Calculated properties

* Ir2Pt, (010) film, about 12 Å thick: PBEsol+SOC near-Fermi-level density of states (DOS, window half-width ≈ 0.2 eV) 1.094 states/eV per atom
* BiGaTeO6 in P312: DFT (PBEsol) electron effective mass 0.51 mₑ
* BaCu in R-3m, (11-20) facet, 8.7 Å thick: r2SCAN meta-GGA near-Fermi-level density of states (DOS, window half-width ≈ 0.2 eV) 0.679 states/eV per atom
* SbScTe3 in Pnma, (010) facet, 6.3 Å thick: WC IP 5.1 eV